DFT results

Calculations on a random distribution of aluminum vacancies in AlRu (Pm-3m, no. 221) (2.8 defects per 100 lattice sites, i.e. 6% of the Al sublattice, static lattice, directionally averaged) with r2SCAN + Kubo-Greenwood on PBEsol geometries (remark: not checked against measurements; run without spin, though such a defect may be magnetic) yield a residual resistivity of 18.5 μΩ cm and a residual resistivity per defect concentration of 6.5 μΩ cm per % of sites. With r2SCAN + spin-orbit coupling + Boltzmann transport with a constant mean free path, we obtain for Co6LiGe6 (P6/mmm, no. 191) (after r2SCAN structural relaxation) (remark: the same calculation in r2SCAN missed its lab check; the mean Hall coefficient's sign depends on the scattering that is assumed; so anisotropic that a polycrystal's value can lie far from the mean) an ordinary weak-field Hall coefficient at 295 K (negative if electron-like) (field along a) of 0.512 ×10⁻¹⁰ m³/C, an ordinary weak-field Hall coefficient at 295 K (negative if electron-like) (field along c) of 2.71 ×10⁻¹⁰ m³/C and an ordinary weak-field Hall coefficient at 295 K (negative if electron-like) (averaged over directions) of 1.24 ×10⁻¹⁰ m³/C. With DFT (r2SCAN), we obtain for SiGe (F-43m) at 6.25% Bi occupancy of the Ge site (1.5×10²¹ Bi atoms per cm³) (ordered alloy, neutral dopants in a periodic supercell, undoped r2SCAN lattice parameters, without SOC) (remark: not checked against measurements) a shift of the valence band edge on doping (aligned at the host's cores) of -0.051 eV, a spectral weight kept by the valence band edge of 98 %, a share of the valence band edge on Bi of 5.1 %, a shift of the conduction band edge on doping (aligned at the host's cores) of -0.150 eV, a spectral weight kept by the conduction band edge of 87 % and a share of the conduction band edge on Bi of 9.1 %. Calculations on one Ni atom on an unsupported 1H-MoS2 monolayer in which a single Mo is replaced with Nb (as-landed position, N_sheet = 81 with PBC) with HSE06+rVV10 on r2SCAN+rVV10 geometries yield a highest filled level relative to the vacuum (on the atom's side) of -6.12 eV and a lowest empty level relative to the vacuum (on the atom's side) of -3.99 eV. With ωB97M-V//ωB97X-D3(BJ), we obtain for the gas-phase ion-pair formation e⁻ + InMe(NEtMe) → In(NEtMe)⁺ + CH3⁻ + e⁻ (remark: not checked against measurements) a thermochemical threshold energy at 0 K of 7.57 eV. With DD-PBE0 on HSE06 geometries, we obtain for the Mg_Si–V_O center in low quartz (SiO2) (charge -1, spin 1/2, about C1 symmetry, nucleus: O with 2 Si at 1.61 to 1.62 Å, 1.62 Å from the atom with the most spin) an isotropic ¹⁷O hyperfine coupling a of -46.7 MHz, an axial ¹⁷O hyperfine coupling b (A∥ = a + 2b) of -12.5 MHz, a quadrupole coupling eQVzz/h of ¹⁷O of -5.28 MHz and a net spin on the atom (in its Voronoi cell) of 0.073 electrons. Calculations on the dissociative (e,2e) reaction of gas-phase WHF3 leading to neutral WHF2 and the F⁺ ion with CCSD(T)//ωB97X-D3(BJ) (remark: not checked against measurements; a ground state's spin is unsure) yield a thermochemical threshold energy at 0 K of 22.85 eV. Calculations on the aqueous cleavage of the Si-N bond of Si(NHSiH3)2(OH)-NHSiH3 (a cluster model of silicon nitride) by H2SO4 (3 further explicit waters, etchant at 1 mol/L, its parts already together, associative path) with ωB97M-V/SMD//B3LYP-D4 (remark: this method missed its lab check) yield an electronic energy of the third transition state relative to the separated reactants (Si-N breaks) of -62.2 kJ/mol and an electronic energy of the product complex relative to the separated reactants of -108.8 kJ/mol. With DFT (r2SCAN), we obtain for wurtzite AlN alloyed with Zn and Hf at 16.7% and 16.7% of the cation sites, respectively ((0001) growth plane, +3% biaxial strain, disorder represented by a single quasi-random Al32Zn8Hf8N48 supercell) (remark: not checked against measurements) a static permittivity perpendicular to c (at fixed strain) of 10.18 and a static permittivity along c (at fixed strain) of 14.79. Calculations on W_6 on clean ZrN(100) (adsorbed without reacting with the surface) with r2SCAN+rVV10 (remark: this method missed its lab check; the program warned about an electronic state) yield an energy of the heaped or upright form less the flat-lying form of -0.88 eV. With rev-vdW-DF2, we obtain for the reaction cyclo[CH(SiH2)CHCHCHCH]* → cyclo[CH(SiH)CHCHCHCH]* + H* on Co/Si-terminated CoSi2(110) (remark: the saddle has no imaginary mode on a rigid slab) a Si-H distance in the transition state (breaking bond) of 2.52 Å, a net Bader charge on the adsorbate in the transition state of -1.22 e and a zero-point correction to the forward barrier of -0.07 eV. Calculations on a freestanding HfO2 membrane with (010) faces and 6 cation layers, derived from the monoclinic P21/c polymorph (substitutional NH on O sites, 1 per side per 26 Å² cell) with r2SCAN+rVV10 (remark: not checked against measurements) yield a polar displacement of the cations relative to the anions in the film's middle (in-plane magnitude) of 0.053 Å and a polar displacement of the cations relative to the anions in the film's middle (out-of-plane magnitude) of 0.000 Å.